Rh5Ru in P4/mmm by HSE12s+SOC => DOS within ~0.2 eV of E_F 0.821 states/eV per atom
MoGeO2 in C2/m by HSE06 => lowest Γ-point phonon frequency excluding acoustic modes (imaginary reported as negative) 82.35 1/cm
Ti4BO in P2/m by MACE-MPA-0 (machine-learned potential) => shear modulus (VRH average) 51.71 GPa, VRH-averaged elastic modulus E 136.9 GPa, Poisson's ratio (Voigt–Reuss–Hill average) 0.323, polycrystalline longitudinal elastic wave velocity v_l 6.550 km/s, polycrystalline shear wave velocity 3.346 km/s, elastic-constant Debye temperature T_D 473.7 K
1T-MoTe2 in P-3m1 by BEEF-vdW => DOS within ~0.2 eV of E_F 0.435 states/eV per atom, avg. Fermi velocity v_F 2.935 10⁵ m/s
RbNa2AgS2 in Pnnm by r2SCAN+D3(BJ) => effective mass of electrons 0.52 m0
Cd2Zn2SSe3 in P3m1 by PBEsol => formation energy per atom -0.61 eV atom⁻¹
wolframite InTaO4 by HISS+SOC => calculated E_gap 6.33 eV
BaCa2SeO6 in R-3, biaxially strained by -2% in the (0001) plane by PET-OMat-S (machine-learned potential) (remark: without LO-TO splitting) => highest phonon wavenumber at q = 0 (without LO–TO splitting) 669 1/cm
Ga4P2AsSb in P-42m by GFN1-xTB (tight binding) => lowest Γ-point phonon frequency excluding acoustic modes (imaginary reported as negative) 59.04 1/cm
1T-TiS2 in P-3m1, under +3.38% shear between [11-20] and [1-100] by LDA => DOS within ~0.2 eV of E_F 0.232 states/eV per atom, avg. Fermi velocity v_F 3.838 10⁵ m/s, strain energy 3.975 meV/atom, σ_shear 2.160 GPa
ZnCdOS in Cc by DSH => calculated E_gap 2.26 eV
Hf4GaSi in I422 by LDA => calculated E_gap 0.00 eV
quaternary Heusler MnCoNiSn, biaxially strained by -1% in the (001) plane by PBEsol+DMFT => largest persistent d-electron local moment in the paramagnet 3.593 μB, maximum equal-time d-shell moment 3.732 μB
Au6In in P4/mmm by SOGGA => DOS within ~0.2 eV of E_F 0.310 states/eV per atom
Mn3Pb in P63/mmc by MACE-MPA-0 (machine-learned potential) => second-order elastic constant C44 41.71 GPa, Poisson's ratio (Voigt–Reuss–Hill average) -0.251, polycrystalline longitudinal elastic wave velocity v_l 2.634 km/s, polycrystalline shear wave velocity 2.041 km/s, elastic-constant Debye temperature T_D 262.4 K
SrInClBr2 in P21/m, biaxially strained by +1.2% in the (001) plane by LDA => calculated lowest direct bandgap 2.847 eV
AgTlTe in Pnma by LAK => calculated E_gap 1.00 eV
SeO2 in Pmc21 by HSE06+BSE => binding energy of the lowest Q = 0 exciton 1.253 eV, E_X (lowest bright state) 4.266 eV, real part of the complex refractive index at 589 nm with excitonic effects 2.120; vs experiment: SeO2 (P42/mbc): refractive index = 1.76 (at 589 nm)
Mg2Pd3Sb in P-3m1, biaxially strained by +2.4% in the (0001) plane by r2SCAN+SOC => cell volume per atom 17.1 Å³ per atom
BaHfV2O8 in P-3m1, (10-10) plane strained biaxially by +2%, remaining dimensions unchanged by HSE06 => calculated lowest direct bandgap 4.524 eV
L12 TiIr3 in Pm-3m, at 2 GPa by r²SCAN => DOS within ~0.2 eV of E_F 0.650 states/eV per atom, avg. Fermi velocity v_F 4.924 10⁵ m/s
CdZnSe2 in P-4m2, (001) plane strained biaxially by +2%, remaining dimensions unchanged by PBEsol (remark: doubtful) => ⟨ε_∞⟩ 9.101, n_avg (long-wavelength limit, mean over directions) 3.017
Zr2VSi2Ge in Cmmm by r2SCAN+rVV10 => cell volume per atom 16.5 Å³ per atom
BaCa3Ge8 in R32 by rev-vdW-DF2 (remark: doubtful: it includes the strain energy of another functional's geometry) => formation energy per atom -0.43 eV atom⁻¹